quartz-type germanium oxide, interstitial palladium (Pd_i), with the pure elements as reservoirs by HSE06 (remark: a lower state may be missing; a hybrid suits this metal reservoir poorly; not checked against measurements) => formation energy at the VBM for charge state -1 7.96 eV